First-principles data

ZnO (P4₂/mnm), neutral Li at an interstitial site (Liᵢ), biaxially strained by +3% in the (001) plane, supercell of 32 atoms, oxygen-rich; PBE+D3(BJ) (remark: doubtful: it includes the strain energy of another functional's geometry); formation energy -1.10 eV